Sr2Ni3ZnGa4 (P-4m2)
functional: HSE06
remark: doubtful: it relaxed to a cell whose proportions differ from the given one's by over 8%
enthalpy of formation: -0.35 eV/atom

Mn2Fe3Pd3 (R-3m)
functional: PET-OMat-S (machine-learned potential)
remark: not the ground state
enthalpy of formation: 0.05 eV/atom

W7Rh6 (R-3m)
functional: SevenNet-0 (machine-learned potential)
enthalpy of formation: -0.12 eV/atom

V3Se2Te4 (P3m1)
functional: HSE06+D3(BJ)
remark: doubtful: it includes the strain energy of another functional's geometry
enthalpy of formation: -0.51 eV/atom

NiAs-type NbS, NiAs-type input structure
functional: LDA
enthalpy of formation: -1.24 eV/atom

Ge3SbO4F3 (R3)
functional: SevenNet-0 (machine-learned potential)
remark: doubtful: it includes the strain energy of another functional's geometry
enthalpy of formation: -1.55 eV/atom

BaV3O8 (P2_1/m)
functional: r²SCAN
remark: doubtful: it includes the strain energy of another functional's geometry
enthalpy of formation: -2.83 eV/atom

W2MoSiC4 (P3m1), P3m1 order with 30% unlike pairs
functional: HSE06
remark: doubtful: it includes the strain energy of another functional's geometry
enthalpy of formation: 0.46 eV/atom

Ga3AlPBi3 (Pmm2)
functional: LDA
enthalpy of formation: -0.05 eV/atom

BiTiF6 (R-3)
functional: PBEsol
enthalpy of formation: -2.83 eV/atom

FeCoRuGe (P3m1), P3m1 order with 33% unlike pairs
functional: HSE06
remark: doubtful: it includes the strain energy of another functional's geometry
enthalpy of formation: -0.40 eV/atom

Li2CuBiS4 (I-42m)
functional: PBEsol
enthalpy of formation: -0.56 eV/atom

CoRu2PdGe4 (Pm)
functional: PET-OMat-S (machine-learned potential)
enthalpy of formation: -0.29 eV/atom

Na2O (I4_1/amd)
functional: N12
remark: doubtful: it includes the strain energy of another functional's geometry
enthalpy of formation: -0.89 eV/atom
lab value: Na2O (anti-fluorite, Fm-3m): formation enthalpy -99.4 kcal/mol (298 K)

Co4NiCu3 (R-3m)
functional: AM05
remark: doubtful: it includes the strain energy of another functional's geometry
enthalpy of formation: 0.13 eV/atom

Zr2SiGeO8 (I-4m2)
functional: r²SCAN
enthalpy of formation: -3.14 eV/atom

Rh4Au2Ni5 (P-1)
functional: PBEsol
enthalpy of formation: 0.11 eV/atom

In2Ga2Se3Te3 (P2/m)
functional: rev-vdW-DF2
enthalpy of formation: -0.29 eV/atom

PbGeSeO6 (P312)
functional: MACE-MPA-0 (machine-learned potential)
enthalpy of formation: -1.25 eV/atom

Na3Ag3As2 (R-3m)
functional: PBEsol
enthalpy of formation: -0.25 eV/atom

Sn2BiSbS5 (Cmc2_1)
functional: r²SCAN
enthalpy of formation: -0.30 eV/atom

Y2Hf3ScRh6 (I4mm)
functional: PET-OMat-S (machine-learned potential)
enthalpy of formation: -0.90 eV/atom

GaAl4BP6 (P3m1)
functional: PBEsol
enthalpy of formation: -0.38 eV/atom

Hf4ZrAg5 (P4/mmm)
functional: PBEsol
enthalpy of formation: 0.00 eV/atom

Ga2AlB2P5 (R3m), R3m ordering, 36% unlike pairs
functional: r²SCAN
enthalpy of formation: -0.30 eV/atom

Sc5In4Tl (P4/mmm)
functional: PET-OMAD-S (machine-learned potential)
enthalpy of formation: -0.47 eV/atom

V2Ta3Si4 (P2_1/c)
functional: optB88-vdW
remark: doubtful: it includes the strain energy of another functional's geometry
enthalpy of formation: -0.43 eV/atom

VMo2Mn6Si3 (C2/m)
functional: HSE06
enthalpy of formation: 0.48 eV/atom

PbWO4 (I41/amd)
functional: WC
enthalpy of formation: -1.89 eV/atom
lab value: PbWO4 (tetragonal, I41/a): formation enthalpy -1.9369 eV/atom (298 K)

Ca2ScIn3O8 (Cm)
functional: r²SCAN
enthalpy of formation: -2.60 eV/atom

Sn3Ti2Se7Te3 (P3m1)
functional: vdW-DF2
remark: doubtful: it includes the strain energy of another functional's geometry
enthalpy of formation: -0.38 eV/atom

Mn5Co (Cmmm)
functional: PBEsol
remark: doubtful: the run may have ended in a false, metastable or unconverged electronic or spin state
enthalpy of formation: -0.01 eV/atom